DFT results

RPBE ΔSCF on r2SCAN+rVV10 geometries run on pristine (010) facet of Pnma NiSi (smallest lattice constant b), surface Ni atom (bonded to 4 Si, and to C and Ni of the adsorbate; 0.3 Å above the adsorbate-free surface's top heavy atom) beside reacted Ni(CO)4 (split into C3NiO3 (on Ni and Si) and CO (on Ni)), adsorbed at a surface density of 0.89 × 10¹⁴ per cm² (remark: its lab check passed, but had no case like this; the thin slab distorts; the surface is metastable, as it has a lower form; other products may be lower) finished: core-level Ni 2p3/2 binding-energy shift (relative to the substrate's own line) = -0.19 eV